NaCl-type yttrium monosulphide (-1% uniaxial strain along [110]) was studied in PET-OMat-S (machine-learned potential), where its lowest zone-center optical phonon frequency (negative if imaginary) equals 280.6 cm^-1. antiperovskite AlCTi₃ was studied in DFT-LDA (remark: without LO-TO splitting), where its highest-frequency Γ mode without LO–TO splitting equals 726 cm^-1.